[HISS] interstitial O in amorphous Ga-Zn oxide (Ga:Zn = 1:5), at a site where it rests at charge 0 as a peroxide ion, with O bonded to Zn at 2.03 Å, Zn at 2.04 Å, and O bonded to Zn at 1.90 Å, Zn at 2.16 Å, Fermi level at the conduction band minimum, against ½O2 (remark: a learned potential made the glass; not checked against measurements, and a related check on crystals missed; one site in one model): formation energy (charge 0) = 0.85 eV, formation energy (charge -2) = -2.67 eV
[optB88-vdW//rev-vdW-DF2] Mo(111) with adsorbed cyclo-CCH(O)CHCHCHCH (remark: the same calculation in rev-vdW-DF2 missed its lab check): formation energy (against H2O(g), CH4(g) and H2(g)) = 4.61 eV